With r2SCAN+rVV10, we obtain for an unsupported (001) nanosheet comprising 6 cationic layers of orthorhombic Pca21-ZrO2 (polar axis ∥ c, HCl coverage of 2 per 27 Å² cell on each face, face signs from as-cut P) (remark: not checked against measurements; the film left that phase as it relaxed, and what it became depends on the search) an excess normal force per unit width per face along the 5.06 Å cell edge (positive in tension) of -1.79 N/m, an excess stress per surface transverse to the 5.06 Å cell edge (positive values tensile) of -1.67 N/m and an absolute off-diagonal in-plane component of the excess stress tensor per face, with one axis along the 5.06 Å cell edge of 0.03 N/m.